| crystal | symmetry | case | theory | remark | theoretical Eg^dir [eV] | experimental value |
|---|---|---|---|---|---|---|
| Ba₂SbSnAs | P2₁/m | - | r2SCAN | doubtful: the gap is so narrow that the bands may be crossed or inverted | 0.533 | - |
| NaTe (sodium telluride) | Pbam | - | r2SCAN | - | 0.421 | - |
| HfK₂HF₅ | Amm2 | P = 4 GPa | r2SCAN | - | 5.983 | - |
| FeGa₂ intermetallic | Fddd | at the lattice parameters of FeAl₂ | HSE06 | - | 1.181 | - |
| C10H6Cl2N2O4 | P-1 | +2% biaxial strain in the (001) plane, other dimensions held | r2SCAN | - | 1.609 | - |
| RbBi2NbSe6 | C2/m | - | r2SCANh | doubtful | 0.793 | - |
| γ-Li₃PO₄ | - | ε_biax = +2% in the (010) plane | AM05 | - | 5.935 | unstrained Li3PO4 (γ, Pnma): band gap = 8.0 eV (single crystal) |
| SnHf₃S₅Se₃ | P3m1 | - | HSE03 | - | 1.544 | - |